We ran PW6B95-D3(BJ)//ωB97X-D3(BJ) on the formation of [RhH(SiH3)(acac)(CO)] by gas-phase oxidative addition of SiH4 to [Rh(acac)(CO)] (acac: acetylacetonate) (remark: the same calculation in ωB97M-V missed its lab check on transition metals' reaction enthalpies; the bond is only partly broken in the product) and found that its reaction enthalpy at 298 K is -153.2 kJ/mol.

We ran CCSD(T)//PBE0-D3(BJ) on the gas-phase reaction IrBr3 + H2 → IrHBr2 + HBr (remark: not checked against measurements; a ground state's spin is unsure; the program warned about an electronic state) and found that its reaction enthalpy at 298 K is -2.6 kJ/mol.

We ran ωB97M-V//PBE0-D3(BJ) on the gas-phase reaction SnH3(OMe) → SnH2 + MeOH (remark: not checked against measurements) and found that its reaction enthalpy at 298 K is 91.1 kJ/mol, its Gibbs energy of reaction at 298 K and 1 bar is 48 kJ/mol, its Gibbs energy of reaction at 500 K and 1 bar is 18 kJ/mol and its Gibbs energy of reaction at 700 K and 1 bar is -11 kJ/mol.

When the MoO2F + HF abstraction channel of the gas-phase H + MoO2F2 reaction is calculated with PW6B95-D3(BJ)//ωB97X-D3(BJ) (remark: the same calculation in ωB97M-V missed its lab check on transition metals' reaction enthalpies), the reaction enthalpy at 298 K is -17.1 kJ/mol.

We ran r2SCAN+rVV10//PBE0-D3(BJ) on the gas-phase reaction Al(N(CH3)2)I2 → AlI2 + N(CH3)2 (remark: not checked against measurements) and found that its reaction enthalpy at 298 K is 344.7 kJ/mol.

When the gas-phase reaction AlMe2(OtBu) → AlMe2(OH) + Me2C=CH2 is calculated with PBE0-D3(BJ) (remark: not checked against measurements), the reaction enthalpy at 298 K is 62.8 kJ/mol and the reaction entropy at 298 K and 1 bar is 180 J/(mol K).

When the gas-phase reaction V(tBu)4 → VH(tBu)3 + Me2C=CH2 is calculated with r2SCAN-D4//PBE0-D3(BJ) (remark: not checked against measurements), the reaction enthalpy at 298 K is 77.4 kJ/mol.

We ran CCSD(T)//ωB97X-D3(BJ) on the gas-phase ligand-exchange reaction IrF6 + AlCl3 → IrClF5 + AlCl2F (remark: not checked against measurements; strong spin-orbit coupling is left out) and found that its reaction enthalpy at 298 K is -66.6 kJ/mol.

We ran PBE0-D3(BJ)//ωB97X-D3(BJ) on the gas-phase ligand-exchange reaction HfCl4 + Al(CH3)3 → Hf(CH3)Cl3 + Al(CH3)2Cl (remark: not checked against measurements) and found that its reaction enthalpy at 298 K is 12.0 kJ/mol.

We ran PBE0-D3(BJ) on the gas-phase reaction InCl2(NHiPr) → InCl2(NH2) + propene (remark: not checked against measurements) and found that its reaction enthalpy at 298 K is 77.2 kJ/mol and its reaction entropy at 298 K and 1 bar is 180 J/(mol K).

When the formation of IrCl2 and CH3Cl from IrCl3 and CH3 via gas-phase abstraction is calculated with ωB97M-V//ωB97X-D3(BJ) (remark: this method missed its lab check on transition metals' reaction enthalpies; strong spin-orbit coupling is left out), the reaction enthalpy at 298 K is -132.1 kJ/mol, the Gibbs energy of reaction at 100 °C and 1 bar is -125.4 kJ/mol, the Gibbs energy of reaction at 200 °C and 1 bar is -123.0 kJ/mol, the Gibbs energy of reaction at 300 °C and 1 bar is -120.3 kJ/mol and the Gibbs energy of reaction at 400 °C and 1 bar is -117.5 kJ/mol.

We ran r2SCAN-D4//ωB97X-D3(BJ) on the gas-phase ligand exchange Si(CH3)3(N(CH3)2) + AlH3 → SiH(CH3)3 + AlH2(N(CH3)2) (remark: not checked against measurements) and found that its reaction enthalpy at 298 K is -48.2 kJ/mol.

We ran PBE0-D3(BJ) on the gas-phase reaction In(OEt)3 + H2S → In(OEt)2(SH) + EtOH (remark: not checked against measurements) and found that its reaction enthalpy at 298 K is -67.4 kJ/mol and its reaction entropy at 298 K and 1 bar is 22 J/(mol K).

When the homogeneous gas-phase silylation step SiCl(CH3)3 + Si2H6 → CH3Si(CH3)2SiH3 + SiH3Cl is calculated with r2SCAN-D4//ωB97X-D3(BJ) (remark: not checked against measurements), the reaction enthalpy at 298 K is 32.7 kJ/mol.

We ran ωB97M-V//PBE0-D3(BJ) on the gas-phase reaction SiHMe(OEt)2 + H2O → SiMe(OH)(OEt)2 + H2 and found that its reaction enthalpy at 298 K is -108.8 kJ/mol, its Gibbs energy of reaction at 298 K and 1 bar is -102 kJ/mol, its Gibbs energy of reaction at 500 K and 1 bar is -97 kJ/mol and its Gibbs energy of reaction at 700 K and 1 bar is -93 kJ/mol.

When the gas-phase reaction WO2F2 → WOF2 + O is calculated with rev-vdW-DF2//PBE0-D3(BJ) (remark: not checked against measurements), the reaction enthalpy at 298 K is 732.6 kJ/mol.

We ran rev-vdW-DF2//PBE0-D3(BJ) on the gas-phase reaction Al(C2H5)2Cp → Al(C2H5)Cp + C2H5 (remark: not checked against measurements) and found that its reaction enthalpy at 298 K is 277.0 kJ/mol.

We ran rev-vdW-DF2//PBE0-D3(BJ) on the gas-phase reaction SiH2F2 → SiF2 + H2 (remark: not checked against measurements) and found that its reaction enthalpy at 298 K is 119.7 kJ/mol.

We ran r2SCAN-D4//PBE0-D3(BJ) on the gas-phase reaction MoOBr → MoBr + O (remark: not checked against measurements) and found that its reaction enthalpy at 298 K is 607.0 kJ/mol.

We ran CCSD(T)//PBE0-D3(BJ) on the gas-phase reaction Al(OiPr)3 → Al(OH)(OiPr)2 + propene (remark: not checked against measurements) and found that its reaction enthalpy at 298 K is 53.8 kJ/mol.

When the gas-phase ligand-exchange reaction MoCl4 + AlH3 → MoHCl3 + AlH2Cl is calculated with ωB97M-V//ωB97X-D3(BJ) (remark: not checked against measurements), the reaction enthalpy at 298 K is -65.0 kJ/mol, the Gibbs energy of reaction at 100 °C and 1 bar is -75.2 kJ/mol, the Gibbs energy of reaction at 200 °C and 1 bar is -78.4 kJ/mol, the Gibbs energy of reaction at 300 °C and 1 bar is -81.7 kJ/mol and the Gibbs energy of reaction at 400 °C and 1 bar is -85.0 kJ/mol.

We ran PBE0-D3(BJ)//ωB97X-D3(BJ) on the gas-phase silylation SiF4 + Si2H6 → SiH3SiF3 + SiH3F (remark: not checked against measurements) and found that its reaction enthalpy at 298 K is 30.5 kJ/mol.

We ran ωB97M-V//PBE0-D3(BJ) on the gas-phase reaction In(OMe)3 + HF → InF(OMe)2 + MeOH (remark: not checked against measurements) and found that its reaction enthalpy at 298 K is -38.1 kJ/mol, its Gibbs energy of reaction at 298 K and 1 bar is -50 kJ/mol, its Gibbs energy of reaction at 500 K and 1 bar is -59 kJ/mol and its Gibbs energy of reaction at 700 K and 1 bar is -68 kJ/mol.

When the gas-phase silylation SiCl(CH3)3 + SiH4 → CH3SiCl(CH3)SiH3 + CH4 is calculated with r2SCAN-D4//ωB97X-D3(BJ) (remark: not checked against measurements), the reaction enthalpy at 298 K is 7.7 kJ/mol.

When the gas-phase oxidative addition WCp2 + NH3 → WH(NH2)Cp2 is calculated with ωB97M-V//ωB97X-D3(BJ) (remark: this method missed its lab check on transition metals' reaction enthalpies; strong spin-orbit coupling is left out), the reaction enthalpy at 298 K is -102.8 kJ/mol, the Gibbs energy of reaction at 100 °C and 1 bar is -40.1 kJ/mol, the Gibbs energy of reaction at 200 °C and 1 bar is -23.9 kJ/mol, the Gibbs energy of reaction at 300 °C and 1 bar is -8.0 kJ/mol and the Gibbs energy of reaction at 400 °C and 1 bar is 7.6 kJ/mol.

We ran CCSD(T)//PBE0-D3(BJ) on the gas-phase reaction Pt(CH3)3Cp → Pt(CH3)2Cp + CH3 (remark: not checked against measurements) and found that its reaction enthalpy at 298 K is 225.7 kJ/mol.

When the gas-phase reaction AlCp3 + H2O → AlCp2(OH) + CpH is calculated with CCSD(T)//PBE0-D3(BJ) (remark: not checked against measurements), the reaction enthalpy at 298 K is -81.7 kJ/mol.

When the gas-phase insertion MoH2Cp2 + SiF2 → MoH(SiHF2)Cp2 is calculated with ωB97M-V//ωB97X-D3(BJ) (remark: this method missed its lab check on transition metals' reaction enthalpies), the reaction enthalpy at 298 K is -188.9 kJ/mol, the Gibbs energy of reaction at 100 °C and 1 bar is -124.7 kJ/mol, the Gibbs energy of reaction at 200 °C and 1 bar is -107.0 kJ/mol, the Gibbs energy of reaction at 300 °C and 1 bar is -89.4 kJ/mol and the Gibbs energy of reaction at 400 °C and 1 bar is -71.9 kJ/mol.

When the gas-phase reaction Al(CH3CH(CH3)O)(CH3)2 + Si(NH2)(OSiH3)3 → Al(NHSi(OSiH3)3)(CH3CH(CH3)O)(CH3) + CH4 (second reactant: a molecular model of an amino group on oxide; surface modeled: silicon oxynitride) is calculated with ωB97M-V//ωB97X-D3(BJ) (remark: not checked against measurements; the new group bends back onto the metal, which a surface may not allow), the reaction enthalpy at 298 K is -134.8 kJ/mol, the Gibbs energy of reaction at 100 °C and 1 bar is -95.3 kJ/mol, the Gibbs energy of reaction at 200 °C and 1 bar is -85.0 kJ/mol, the Gibbs energy of reaction at 300 °C and 1 bar is -74.6 kJ/mol and the Gibbs energy of reaction at 400 °C and 1 bar is -64.3 kJ/mol.

We ran PW6B95-D3(BJ)//ωB97X-D3(BJ) on the gas-phase oxidative addition Ni(CO)3 + H2O → NiH(OH)(CO)3 (remark: the same calculation in ωB97M-V missed its lab check on transition metals' reaction enthalpies) and found that its reaction enthalpy at 298 K is 141.4 kJ/mol.

When the gas-phase reaction SiH3(CF3) → SiH2 + CHF3 is calculated with r2SCAN-D4//PBE0-D3(BJ), the reaction enthalpy at 298 K is 221.2 kJ/mol.

When the gas-phase reaction BHF2 → BF2 + H is calculated with RPBE//PBE0-D3(BJ) (remark: not checked against measurements), the reaction enthalpy at 298 K is 421.1 kJ/mol.